Calculated properties

r2SCAN predicts that tetragonal CuAlAs₄(111) [P4₁] (remark: may be polar) has a specific surface energy of 0.71 J m⁻².
r2SCAN gives orthorhombic indium(I) chloride(010) [Cmcm] a specific surface energy of 0.07 J m⁻².
r2SCAN gives the (100) surface of Sc4Co2Cd2In3 [P2/m] a specific surface energy of 1.13 J m⁻².
r2SCAN+rVV10 gives orthorhombic Pb₃Bi₂Te₆(103) [Fddd] a specific surface energy of 0.32 J m⁻².
r2SCAN gives cubic SiPF₇(210) [P2₁3] a specific surface energy of 0.04 J m⁻².
r2SCAN predicts that monoclinic BaCa₄Ge₂N₆(001) [C2/m] (remark: may be polar) has a specific surface energy of 1.55 J m⁻².
r2SCAN gives tetragonal Mg₆In₂N(112) [P4/mmm] a specific surface energy of 0.77 J m⁻².
r2SCAN predicts that tetragonal magnesium antimonate(101) [P4₂/mnm] has a specific surface energy of 1.60 J m⁻².
PBEsol predicts that hexagonal Mo₄N₃H(202̄3) [P6₃/mmc] has a specific surface energy of 2.53 J m⁻².
r2SCAN+rVV10 predicts that orthorhombic LuSbS₃(103) [Pnma] has a specific surface energy of 0.37 J m⁻².
r2SCAN predicts that rhombohedral La₄Ti₃O₁₂(112̄6) [R3̄] has a specific surface energy of 1.14 J m⁻².
r2SCAN+rVV10 predicts that tetragonal BiZnAlSe₄(100) [P4/nnc] has a specific surface energy of 0.35 J m⁻².